DFT results

Ga₀.₉₃₇₅Al₀.₀₆₂₅As/Ga₀.₈₁₂₅Al₀.₁₈₇₅As heterojunction, pseudomorphic on GaAs(001) | HSE06 + spin-orbit coupling | conduction band discontinuity ΔEc (positive if higher in Ga0.8125Al0.1875As): 0.0870 eV | valence band discontinuity ΔEv (positive if higher in Ga0.9375Al0.0625As): 0.0735 eV | computed band gap of Ga0.9375Al0.0625As: 1.37 eV | computed band gap of Ga0.8125Al0.1875As: 1.53 eV
hexagonal Ru(0001) on tetragonal MgF₂(101) | r2SCAN+rVV10 | minimum interfacial distance: 2.26 Å | interface dipole (ID): 0.588 eV
cubic LaZn(110) on cubic SrO(100), lattice match 2 | r2SCAN+rVV10 (remark: this method failed a lab check: work of separation) | separation work: 0.888 J/m²
orthorhombic MgSiN₂(010)/hexagonal GaN(11-20) interface, lattice match 2 | r2SCAN+rVV10 with HSE06 band edges | valence band discontinuity ΔEv (positive if higher in MgSiN₂): -0.885 eV | conduction band discontinuity ΔEc (positive if higher in MgSiN₂): 1.50 eV
trigonal TiSe₂(0001) on orthorhombic MoP₂(010) | r2SCAN+rVV10 | separation work: 0.354 J/m² | minimum interfacial distance: 2.98 Å | contact potential difference (CPD): 0.532 eV
trirutile ZnSb₂O₆(100) on tetragonal SnO₂(100) | r2SCAN+rVV10 | separation work: 3.22 J/m² | minimum interfacial distance: 1.99 Å | interface dipole (ID): -0.139 eV
Fm-3m NaCl(100) on I4/mmm K2HgO2(001), fit 2 | r2SCAN+rVV10 with HSE06 band edges | valence band discontinuity ΔEv (positive if higher in NaCl): -2.62 eV | conduction band discontinuity ΔEc (positive if higher in NaCl): 0.779 eV
Fm-3m Au(111) on I-42d AgAlTe2(101) | r2SCAN+rVV10 with HSE06 band edges (remark: this method failed a lab check: a barrier's change between two metals on one substrate) | n-type barrier height: 1.25 eV | p-type barrier height: 0.709 eV
Zr-ended CaZrO₃(010) covered by Ir(111) | r2SCAN+rVV10 | equilibrium interfacial distance d0: 2.11 Å
polar orthorhombic hafnia-structured HfO₂(110) covered by Ta(110) | r2SCAN+rVV10 (remark: this method failed a lab check: a work of adhesion's change between two substrates) | ideal work of separation (W_sep): 2.35 J/m² | work of adhesion (limited to the metal's work of cohesion): 2.35 J/m² | wetting angle: 100 °
cubic KZnF₃(100)/spinel ZnCr₂O₄(100) interface | r2SCAN+rVV10 with HSE06 band edges | valence band discontinuity ΔEv (positive if higher in KZnF₃): -2.55 eV | conduction band discontinuity ΔEc (positive if higher in KZnF₃): -0.432 eV
CrB-type NiB(110) on orthorhombic MoO₃(100) | r2SCAN+rVV10 (remark: this method failed a lab check: work of separation) | separation work: 1.25 J/m²